Computed values

[PBE0-D3(BJ) on r2SCAN+rVV10 geometries] a-SiO2 (1 OH per 6 Si, Si36O75H6 supercell), one NH3 molecule, deepest energy well in a single cell, centered 2.25 Å from the closest atom of the undisturbed matrix, with a closest contact of 1.60 Å between N and H (remark: not checked against measurements; the glass is a bond-switching model): solution energy (from the free gas, negative if bound) = -0.83 eV
[harmonic transition-state theory on RPBE//rev-vdW-DF2] elementary step CH3C(C)C* + * → CH3CC* + C* on Ru(0001): log10 of the forward rate constant in s⁻¹ (200 °C) = 4.9, log10 of the forward rate constant in s⁻¹ (300 °C) = 6.4, log10 of the forward rate constant in s⁻¹ (400 °C) = 7.5, log10 of the backward rate constant in s⁻¹ (300 °C, per site at unit coverages) = 3.6